When Ag2KP3 (C2/c) is calculated with r2SCAN+rVV10, the shear modulus μ is 21.5 GPa and the Young's modulus is 57.3 GPa.
We ran r²SCAN on AgPbPt (Cmcm) and found that its shear modulus μ is 26 GPa and its Young's modulus is 72 GPa.
We ran GGA-PBE on MgZr2Nb (Fm-3m) and found that its shear modulus μ is 24 GPa and its Young's modulus is 67 GPa.
When RbVCl3 (Pm-3m) is calculated with r2SCAN+U, the shear modulus μ is 23 GPa and the Young's modulus is 58 GPa.